* InGaZnO4 in the amorphous state, Zn atom (with a share of the trapped electrons; neighbours O at 1.94, 1.99 and 1.99 Å; nearest metal In at 2.58 Å; 2.2 Å from the defect) at an O vacancy with one H 2.7 Å away (charge -1; as H on metal; the missing O was bonded to 1 In and 3 Zn; the metals nearest to the vacant site are In at 1.4 Å, Zn at 2.2 Å, Zn at 2.4 Å, Zn at 3.0 Å and In at 3.2 Å): r²SCAN (remark: not checked against measurements; a learned potential made the glass; metals trap two of the electrons, and in HSE06 such forms are almost never as stable as charge +1; includes a lasting rearrangement of the glass; without the cell's charged background, about 0.2 eV higher per unit of positive charge; with the core hole its sign may differ) initial-state Zn 1s binding-energy shift (relative to its element's mean in the defect-free film) 0.20 eV, initial-state Zn 1s binding-energy shift (relative to the same atom without the defect) 0.09 eV